Computed values

- In2Mn6N (space group No. 123): PET-OMat-S (machine-learned potential) (remark: without LO-TO splitting) highest phonon wavenumber at q = 0 (without LO–TO splitting) 520 1/cm